polar Pca2₁ HfO2 containing Sm on 12.5% of cation sites together with compensating O-site vacancies on 3.12% of O sites, stress-free, one quasi-random Hf28Sm4O62 cell, single domain, axis 1 the long one and 3 along the polarization as counted from fluorite | HSE06 (remark: not checked against measurements) | elastic tensor component C11: 310 GPa | elastic tensor component C22: 377 GPa | elastic tensor component C33: 380 GPa | elastic tensor component C23: 129 GPa | elastic tensor component C13: 99 GPa | elastic tensor component C12: 131 GPa
polar Pca2₁ ZrO2 containing Ca on 3.12% of cation sites together with compensating O-site vacancies on 1.56% of O sites, (001) film at +1% biaxial strain, one quasi-random Zr31CaO63 cell, single domain, axis 1 the long one and 3 along the polarization as counted from fluorite | LDA (remark: not checked against measurements) | elastic tensor component C11: 351 GPa | elastic tensor component C22: 372 GPa | elastic tensor component C33: 353 GPa | elastic tensor component C23: 123 GPa | elastic tensor component C13: 116 GPa | elastic tensor component C12: 137 GPa